First-principles data

r2SCAN meta-GGA run on Ni15SnGe4 in P4/mmm finished: average partial charge on nickel by Bader partitioning = -0.10 e, average partial charge on tin by Bader partitioning = 0.60 e, average partial charge on germanium by Bader partitioning = 0.22 e
r2SCAN meta-GGA run on tetragonal Ba2AgIn4Al3 in P-4m2, tetragonal finished: distance between the nearest indium and aluminum atoms = 2.77 Å, distance between the nearest silver and indium atoms = 2.82 Å, distance between the nearest barium and aluminum atoms = 3.63 Å
r2SCAN meta-GGA run on ScRuGa in P-62m, 99Ru Mössbauer spectrum finished: site-averaged isomer shift δIS (rel. to Ru metal) = -0.15 mm/s
r2SCAN meta-GGA run on hexagonal Gd2Co7 in P6_3/mmc, hexagonal finished: E_f = -0.07 eV per atom